{"compound": "Ag5CuSn2", "space_group": "Pmm2", "system": "neutral Ag vacancy (site 1 of 3), 32-atom cell, from the pure elements", "method": "DFT-PBE", "remark": "doubtful: it includes the strain energy of another functional's geometry", "E_f [eV]": -0.08}
{"compound": "C40 WSi2", "system": "neutral silicon-site vacancy (V_Si), 27-atom cell, W-rich growth conditions", "method": "DFT-PBE", "E_f [eV]": 0.63}
{"compound": "BiSnSbTe4", "system": "neutral antisite bismuth on the antimony sublattice (Bi_Sb) in a sheet, 28 atoms per supercell, pure elements as reference", "method": "LAK", "remark": "doubtful: it includes the strain energy of another functional's geometry", "E_f [eV]": -0.21}
{"compound": "Mo3TaS6Se2", "space_group": "Pm", "system": "neutral sulfur-site vacancy (V_S) (site 5 of 6), 24 atoms per supercell, pure elements as reference", "method": "r²SCAN+D3(BJ)-ATM+SOC", "remark": "doubtful: it includes the strain energy of another functional's geometry", "E_f [eV]": 3.49}
{"compound": "AlLaLi2", "space_group": "Fm-3m", "system": "neutral lithium-site vacancy (V_Li), 32 atoms per supercell, pure elements as reference", "method": "DFT-PBE", "E_f [eV]": 0.61}
{"compound": "AlGa2In2P5", "space_group": "Cm", "system": "neutral phosphorus-site vacancy (V_P) (next to 1 Al and 3 In), 30 atoms per supercell, pure elements as reference", "method": "DFT-PBE", "E_f [eV]": 2.30}
{"compound": "Sb2Se3", "space_group": "Pnma", "system": "neutral antisite antimony on the selenium sublattice (Sb_Se) (3-fold site), 40-atom cell, Se-rich growth conditions", "method": "PBE+D3(BJ)", "E_f [eV]": 1.98}
{"compound": "Au4Ga7Al", "space_group": "Amm2", "system": "neutral Ga-on-Au antisite (next to 8 Ga), 24-atom cell, from the pure elements", "method": "PET-OMAD-S (machine-learned potential)", "E_f [eV]": 0.81}
{"compound": "Al3NiRu", "space_group": "I4mm", "system": "neutral antisite aluminum on the nickel sublattice (Al_Ni), 25 atoms per supercell, pure elements as reference", "method": "DFT-PBEsol", "E_f [eV]": 1.55}
{"compound": "CuGaSSe", "space_group": "I212121", "system": "neutral Se vacancy, 32-atom cell, from the pure elements", "method": "DFT-PBE", "E_f [eV]": 2.30}
{"compound": "GaAl2P2As", "space_group": "P3m1", "system": "neutral Cu interstitial, 24-atom cell, from the pure elements", "method": "DFT (LDA)", "remark": "doubtful: it includes the strain energy of another functional's geometry", "E_f [eV]": 1.57}
{"compound": "TlAuP2", "space_group": "R3m", "system": "neutral Au-on-P antisite (next to 1 Au and 3 Tl), 28-atom cell, from the pure elements", "method": "PET-MAD-S 1.6 (machine-learned potential)", "E_f [eV]": -0.28}
{"compound": "Ge2Si3", "space_group": "R3m", "system": "neutral Si vacancy (site 6 of 6), 40-atom cell, Ge-rich", "method": "DFT-PBEsol", "remark": "doubtful: it includes the strain energy of another functional's geometry", "E_f [eV]": 2.49}
{"compound": "Ga7As3Sb4", "space_group": "P1", "system": "neutral F interstitial, 28-atom cell, from the pure elements", "method": "DFT-PBEsol", "E_f [eV]": -2.16}
{"compound": "Y2TaNbO8", "space_group": "C2", "system": "neutral O vacancy (site 2 of 4), 24-atom cell, from the pure elements", "method": "DFT-PBEsol", "E_f [eV]": 6.02}
{"compound": "ordered Zr1.5Ti0.5N", "space_group": "Amm2", "system": "neutral nitrogen-site vacancy (V_N) (next to 2 Ti and 4 Zr), 24 atoms per supercell, pure elements as reference", "method": "PET-OMat-S (machine-learned potential)", "E_f [eV]": 4.12}
{"compound": "Hf3ZrO8", "space_group": "Amm2", "system": "neutral O vacancy (site 3 of 6), 24-atom cell, from the pure elements", "method": "SevenNet-l3i5 (machine-learned potential)", "E_f [eV]": 6.21}
{"compound": "Zn2Mg5O7", "space_group": "P-1", "system": "neutral zinc-site vacancy (V_Zn), 28 atoms per supercell, pure elements as reference", "method": "DFT-PBE", "E_f [eV]": 4.62}
{"compound": "LuCsS2", "space_group": "P63/mmc", "system": "neutral sulfur-site vacancy (V_S), 32 atoms per supercell, pure elements as reference", "method": "DFT-PBEsol", "E_f [eV]": 4.74}
{"compound": "Al2InGa9N12", "space_group": "Cm", "system": "neutral Al-on-Ga antisite (site 4 of 6), 24-atom cell, from the pure elements", "method": "PET-MAD-S 1.6 (machine-learned potential)", "E_f [eV]": -1.87}
{"compound": "GeSb2STe3", "system": "neutral antimony-site vacancy (V_Sb) (site 2 of 2) in a sheet, 28 atoms per supercell, pure elements as reference", "method": "DFT-PBEsol", "E_f [eV]": 1.80}
{"compound": "ordered Sc0.5Al0.5N", "space_group": "Pna21", "system": "neutral nitrogen-site vacancy (V_N) (site 1 of 2), 32 atoms per supercell, pure elements as reference", "method": "DFT-r2SCAN", "E_f [eV]": 4.89}
{"compound": "AlGa2P3", "space_group": "P3m1", "system": "neutral gallium-site vacancy (V_Ga) (site 1 of 2), 24 atoms per supercell, pure elements as reference", "method": "DFT (LDA)", "remark": "doubtful: it includes the strain energy of another functional's geometry", "E_f [eV]": 4.44}
{"compound": "Bi2Mg2Ba", "space_group": "P-3m1", "system": "neutral bismuth-site vacancy (V_Bi), (0001) biaxial strain ε = +1.5%, 30-atom cell, relative to the pure elements", "method": "DFT-PBE", "remark": "doubtful", "E_f [eV]": 2.75}
{"compound": "Ga6VNb", "space_group": "C2/m", "system": "neutral gallium-site vacancy (v_Ga) (next to 8 Ga, 2 Nb and 2 V), 24 atoms per supercell, pure elements as reference", "method": "MACE-MPA-0 (machine-learned potential)", "E_f [eV]": 0.92}
{"compound": "β-Ge3N4", "system": "neutral nitrogen-site vacancy (V_N) (site 1 of 2), 28-atom cell, N-rich growth conditions", "method": "PBEsol+D3(BJ)", "remark": "doubtful: it includes the strain energy of another functional's geometry", "E_f [eV]": 2.94}
{"compound": "Al3GaB2N6", "space_group": "Cm", "system": "neutral antisite gallium on the aluminum sublattice (Ga_Al) (site 1 of 3), 36 atoms per supercell, pure elements as reference", "method": "DFT (LDA)", "remark": "doubtful: it includes the strain energy of another functional's geometry", "E_f [eV]": 1.90}
{"compound": "SnSi4C5", "space_group": "Cm", "system": "neutral C-on-Si antisite (site 1 of 4), 30-atom cell, from the pure elements", "method": "DFT-PBE", "remark": "doubtful: it includes the strain energy of another functional's geometry", "E_f [eV]": 3.32}
{"compound": "Nb2AsP", "space_group": "Imm2", "system": "neutral P vacancy, 36-atom cell, from the pure elements", "method": "DFT-PBE", "E_f [eV]": 4.30}
{"compound": "ordered Sn0.25Ge0.75", "space_group": "P63mc", "system": "neutral tin-site vacancy (V_Sn), 32-atom cell, Sn-rich growth conditions", "method": "DFT-r2SCAN", "remark": "doubtful: it includes the strain energy of another functional's geometry", "E_f [eV]": 2.52}
{"compound": "Mo3Al2C", "space_group": "P4132", "system": "neutral Al vacancy, 24-atom cell, from the pure elements", "method": "PET-MAD-S 1.6 (machine-learned potential)", "E_f [eV]": 1.34}
{"compound": "Ge9Si", "space_group": "R3m", "system": "neutral Ge vacancy (site 5 of 9), 30-atom cell, Si-rich", "method": "DFT-PBE", "remark": "doubtful: it includes the strain energy of another functional's geometry", "E_f [eV]": 1.86}